{"formula": "orthorhombic Pd6ZrMg5", "sg": "Immm", "xc": "r²SCAN", "states at the Fermi level [per eV per atom]": 0.43}
{"formula": "monoclinic BiAg5Te6", "sg": "C2/m", "xc": "r²SCAN+rVV10", "states at the Fermi level [per eV per atom]": 0.53}
{"formula": "tetragonal Ir12CrTi3", "sg": "P4/mmm", "xc": "r²SCAN", "states at the Fermi level [per eV per atom]": 0.61}
{"formula": "monoclinic InRhLi4", "sg": "P2_1/m", "xc": "r²SCAN", "states at the Fermi level [per eV per atom]": 0.39}
{"formula": "cubic Laves phase Rh2Yb", "xc": "r²SCAN", "states at the Fermi level [per eV per atom]": 2.00}
{"formula": "CuAuZn6", "sg": "P-1", "xc": "r²SCAN", "states at the Fermi level [per eV per atom]": 0.23}
{"formula": "triclinic Ga13Ru2", "sg": "P-1", "xc": "r²SCAN", "states at the Fermi level [per eV per atom]": 0.25}
{"formula": "orthorhombic SnCoMn", "sg": "Pmmn", "xc": "r²SCAN", "states at the Fermi level [per eV per atom]": 0.37}
{"formula": "monoclinic PdY6P2Se3", "sg": "C2/m", "xc": "r²SCAN", "states at the Fermi level [per eV per atom]": 0.48}
{"formula": "Lu2FeC4", "sg": "Ibam", "xc": "r²SCAN", "states at the Fermi level [per eV per atom]": 0.018}
{"formula": "orthorhombic RhMgCa", "sg": "Imma", "xc": "r²SCAN", "states at the Fermi level [per eV per atom]": 0.46}
{"formula": "cubic Bi3Ni", "sg": "Im-3", "xc": "r²SCAN+rVV10", "states at the Fermi level [per eV per atom]": 0.61}
{"formula": "rhombohedral AlIn4Mg2Ba", "sg": "R-3m", "xc": "r²SCAN", "states at the Fermi level [per eV per atom]": 0.39}
{"formula": "tetragonal AlFe4Ti5", "sg": "P4/mmm", "xc": "r²SCAN", "states at the Fermi level [per eV per atom]": 0.58}
{"formula": "orthorhombic Ga5Zn3La2", "sg": "Ibam", "xc": "r²SCAN", "states at the Fermi level [per eV per atom]": 0.24}
{"formula": "orthorhombic Mg6CaSr5", "sg": "Immm", "xc": "r²SCAN", "states at the Fermi level [per eV per atom]": 0.84}
{"formula": "triclinic Cr6CN3", "sg": "P1", "xc": "r²SCAN", "states at the Fermi level [per eV per atom]": 0.24}
{"formula": "Sc12C5N", "sg": "C2/m", "xc": "r²SCAN", "states at the Fermi level [per eV per atom]": 0.41}
{"formula": "tetragonal PtCa5Ge2", "sg": "I4/mcm", "xc": "r²SCAN", "states at the Fermi level [per eV per atom]": 0.30}
{"formula": "Zr4PtZn3", "sg": "Pmm2", "xc": "r²SCAN", "states at the Fermi level [per eV per atom]": 0.75}
{"formula": "orthorhombic Rh4Ni3", "sg": "Immm", "xc": "r²SCAN", "states at the Fermi level [per eV per atom]": 1.13}
{"formula": "orthorhombic RhCeGe", "sg": "Pnma", "xc": "r²SCAN", "states at the Fermi level [per eV per atom]": 1.29}
{"formula": "cubic ZrHf3C4", "sg": "Pm-3m", "xc": "r²SCAN", "states at the Fermi level [per eV per atom]": 0.12}
{"formula": "orthorhombic In7Cu5Mg", "sg": "Imm2", "xc": "r²SCAN", "states at the Fermi level [per eV per atom]": 0.28}